Crystal	Space group	System	Theory	Surface energy σ [J m⁻²]
BaRh2(P2O7)2	P-1	(01-1) surface, top layer O (out of RhO), then Rh (out of RhO) and O	r²SCAN	0.92
MgMo2O7 (magnesium dimolybdate)	P2_1/c	(001) surface, top layer O, then half a layer of O and Mo	r²SCAN	0.32
Sr2BN2I	P21/m	(001) surface, ending in N over B	r²SCAN	0.47
BaSn intermetallic	Cmcm	(001) surface, top layer half a layer of BaSn, then BaSn	r²SCAN	0.59
Zr6Zn5Ga intermetallic	Immm	(100) surface, top layer Zr6Zn5Ga, then Zr6Zn5Ga	r²SCAN	1.76
cuspidine-type La4Ga2O9	-	(011) surface, top layer 2 O (out of 3 O), then O, O, 2 Ga, 2 La, O (out of 3 O) and O	r²SCAN	1.08
LuZrSb	I4/mmm	(101) surface, ending in half a plane of Zr over Lu	r²SCAN	1.50
HfAu4In intermetallic	C2/m	(20-1) surface, top layer half a layer of Au2In, then HfAu2	r²SCAN	1.33